CdSrNa$_2$Sb$_2$ (P$\bar{4}$m2); PET-OMAD-S (machine-learned potential); lowest ω$_{opt}$(Γ) (< 0 if imaginary) 48.03 cm⁻¹
LaCaSeS (P4mm); r²SCAN; lowest ω$_{opt}$(Γ) (< 0 if imaginary) 51.67 cm⁻¹
Ga$_2$LaSi$_2$ (P$\bar{3}$m1); SevenNet-0 (machine-learned potential); lowest ω$_{opt}$(Γ) (< 0 if imaginary) 56.70 cm⁻¹
Pt$_7$Mo$_6$ (R$\bar{3}$m); PET-OMat-S (machine-learned potential); lowest ω$_{opt}$(Γ) (< 0 if imaginary) -54.01 cm⁻¹
Sn$_5$CoU (P4/mmm); PBEsol; lowest ω$_{opt}$(Γ) (< 0 if imaginary) 60.49 cm⁻¹
Co$_2$Rh (Fd$\bar{3}$m); MACE-MPA-0 (machine-learned potential); lowest ω$_{opt}$(Γ) (< 0 if imaginary) 66.06 cm⁻¹
SnPd$_2$Lu$_2$Li$_2$Si (R3m); PBEsol; lowest ω$_{opt}$(Γ) (< 0 if imaginary) 68.04 cm⁻¹
AgCu (P2$_1$/m); HSE06; lowest ω$_{opt}$(Γ) (< 0 if imaginary) 71.24 cm⁻¹